When NScTh3 [Pm-3m, No. 221] is calculated with DFT-r2SCAN, the formation energy per atom is -0.7 eV atom⁻¹.
When tetragonal O3SrTi is calculated with DFT-r2SCAN, the elongation of the equilibrium crystal shape is 1.08, the flatness of the equilibrium crystal habit is 1, the percentage area of the main crystallographic form in the equilibrium habit is 23 %, the average surface energy of the equilibrium crystal shape is 1.227 J/m2, the energy of formation for a particle 5 nanometres in size is -3.342 eV atom⁻¹ and the ECS sphericity is 0.98.
We ran RPBE on Co3Si(10-10) [P63/mmc, No. 194] and found that its O adsorption energy (RPBE) is 0.05 eV, its N adsorption energy (RPBE) is -0.05 eV and its DFT-RPBE ΔΔE_ads(N − O) is -0.10 eV.
When GaNTi2(10-10) [P63/mmc, No. 194] is calculated with r2SCAN+rVV10, the work function Φ is 3.9 eV.
When Mg3O8V2 [R-3m, No. 166] is calculated with DFT-r2SCAN, the rigidity modulus is 71 GPa and the Young's modulus (Y) is 179 GPa.
When CuScSi [Pnma, No. 62] is calculated with DFT-r2SCAN, the ΔE for the lowest-energy site swap of two unlike atoms is 1.59 eV.
When Ruddlesden–Popper NaNdO4Ti [P4/nmm, No. 129] is calculated with DFT-HSE06, the D_calc is 5.16 g/cm3 and the formation energy with respect to competing phases is 13 meV atom⁻¹.
We ran DFT-r2SCAN on NaAcS2 [I41/amd] and found that its high-frequency dielectric constant ε∞ (r2SCAN) is 4.59.
We ran DFT-r2SCAN on AsGeIr [P21/c, No. 14] and found that its bulk elastic modulus is 167 GPa.
We ran DFT-r2SCAN on Hf5N2Zr3(20-1) [C2/m, No. 12] (remark: on (20−1)) and found that its Ea(H2O(g) dissociative adsorption, r2SCAN) is 0.00 eV.
When Ge3Te4 [R-3m, No. 166] is calculated with r2SCAN+D4, the energy cost of exfoliation per unit area (ΔE_exf) is 18.71 meV Å⁻².
When the (015) surface of HfNbB2 [Amm2] is calculated with r2SCAN+rVV10, the surface formation energy is 3.3 J/m2.